At the optB86b-vdW on r2SCAN geometries level, La solute in rhodium aluminide in Pm-3m (element-rich limits at μi = μi(pure element) or where a vacancy formation energy reaches zero, other compounds neglected) (remark: the same calculation in r2SCAN missed its lab check; this route is in doubt) shows an activation energy for Al-vacancy-mediated diffusion at equilibrium under Rh-rich conditions, referenced to the most stable site of 1.52 eV and a Q (V_Al mechanism, equilibrium, Al-rich, from the most stable site) of 3.25 eV. According to PBEsol on r2SCAN geometries, dissolved Ni in PtAl2 in Fm-3m (rich limits set by the pure elements or spontaneous vacancies, ignoring other compounds) (remark: the same calculation in r2SCAN missed its lab check) has an activation energy for Al-vacancy-mediated diffusion at equilibrium under Pt-rich conditions, referenced to the most stable site of 2.11 eV and a Q (V_Al mechanism, equilibrium, Al-rich, from the most stable site) of 6.08 eV. According to optB86b-vdW on r2SCAN geometries, W solute in purple plague in Fm-3m (element-rich limits at μi = μi(pure element) or where a vacancy formation energy reaches zero, other compounds neglected) (remark: the same calculation in r2SCAN missed its lab check) has an activation energy for Al-vacancy-mediated diffusion at equilibrium under Au-rich conditions, referenced to the most stable site of 2.32 eV and a Q (V_Al mechanism, equilibrium, Al-rich, from the most stable site) of 4.25 eV. According to PBEsol on r2SCAN geometries, Bi solute in titanium trialuminide in I4/mmm (element-rich limits at μi = μi(pure element) or where a vacancy formation energy reaches zero, other compounds neglected) (remark: the same calculation in r2SCAN missed its lab check; this route is in doubt) has an activation energy for Al-vacancy-mediated diffusion at equilibrium under Ti-rich conditions, referenced to the most stable site of 2.45 eV and a Q (V_Al mechanism, equilibrium, Al-rich, from the most stable site) of 2.99 eV. At the RPBE on r2SCAN geometries level, Ta solute in ScAl in Pm-3m (element-rich limits at μi = μi(pure element) or where a vacancy formation energy reaches zero, other compounds neglected) (remark: the same calculation in r2SCAN missed its lab check; this route is in doubt) shows an activation energy for Al-vacancy-mediated diffusion at equilibrium under Sc-rich conditions, referenced to the most stable site of 3.05 eV and a Q (V_Al mechanism, equilibrium, Al-rich, from the most stable site) of 3.99 eV. According to optB86b-vdW on r2SCAN geometries, Pt solute in Ni2Al3 in P-3m1 (element-rich limits at μi = μi(pure element) or where a vacancy formation energy reaches zero, other compounds neglected) (remark: the same calculation in r2SCAN missed its lab check; this route is in doubt) has an activation energy for Al-vacancy-mediated diffusion at equilibrium under Ni-rich conditions, referenced to the most stable site of 3.01 eV and a Q (V_Al mechanism, equilibrium, Al-rich, from the most stable site) of 6.61 eV. According to optB86b-vdW on r2SCAN geometries, Ir solute in ruthenium aluminide in Pm-3m (element-rich limits at μi = μi(pure element) or where a vacancy formation energy reaches zero, other compounds neglected) (remark: the same calculation in r2SCAN missed its lab check; this route is in doubt) has an activation energy for Al-vacancy-mediated diffusion at equilibrium under Ru-rich conditions, referenced to the most stable site of 6.99 eV and a Q (V_Al mechanism, equilibrium, Al-rich, from the most stable site) of 10.76 eV.